Sc3Sn7 (Cmmm); r²SCAN; intermediate principal plasma energy normalized to the largest: 0.96; planar-surface αs: 31 %; daylight transmittance at a film thickness of 10 nm: 16 %; Q_LSP (−ε′/ε″) at 633 nm: 0.34; R at 633 nm: 66 %; polarization-dependent reflectance difference (633 nm): 2 points
Ti3AlN (Pm-3m); r²SCAN; intermediate principal plasma energy normalized to the largest: 1; planar-surface αs: 48 %; daylight transmittance at a film thickness of 10 nm: 17 %; Q_LSP (−ε′/ε″) at 633 nm: 0.00; R at 633 nm: 47 %; polarization-dependent reflectance difference (633 nm): 0 points
Sc7Ir2S2 (Imm2); r²SCAN; intermediate principal plasma energy normalized to the largest: 0.38; planar-surface αs: 51 %; daylight transmittance at a film thickness of 200 nm: 0.00 %; Q_LSP (−ε′/ε″) at 555 nm: 0.00; R at 555 nm: 41 %; polarization-dependent reflectance difference (555 nm): 9 points
Heusler ScNi2Sn (Fm-3m); r2SCAN+rVV10; intermediate principal plasma energy normalized to the largest: 1; planar-surface αs: 49 %; daylight transmittance at a film thickness of 200 nm: 0.00 %; Q_LSP (−ε′/ε″) at 555 nm: 0.04; R at 555 nm: 43 %; polarization-dependent reflectance difference (555 nm): 0 points
ScRh6P4 (P-6); r²SCAN; intermediate principal plasma energy normalized to the largest: 0.50; planar-surface αs: 49 %; daylight transmittance at a film thickness of 10 nm: 21 %; Q_LSP (−ε′/ε″) at 633 nm: 0.00; R at 633 nm: 48 %; polarization-dependent reflectance difference (633 nm): 4 points
WMo2 (Fmmm); r²SCAN; intermediate principal plasma energy normalized to the largest: 0.99; planar-surface αs: 35 %; daylight transmittance at a film thickness of 200 nm: 0.00 %; Q_LSP (−ε′/ε″) at 555 nm: 0.00; R at 555 nm: 58 %; polarization-dependent reflectance difference (555 nm): 1 points
Fe2Co3Al (P-3m1); r²SCAN; intermediate principal plasma energy normalized to the largest: 1; planar-surface αs: 41 %; daylight transmittance at a film thickness of 10 nm: 20 %; Q_LSP (−ε′/ε″) at 300 nm: 0.66; R at 300 nm: 57 %; polarization-dependent reflectance difference (300 nm): 0 points
Ti4GaC2 (Cmcm); r2SCAN+rVV10; intermediate principal plasma energy normalized to the largest: 0.60; planar-surface αs: 49 %; daylight transmittance at a film thickness of 10 nm: 25 %; Q_LSP (−ε′/ε″) at 633 nm: 0.00; R at 633 nm: 46 %; polarization-dependent reflectance difference (633 nm): 5 points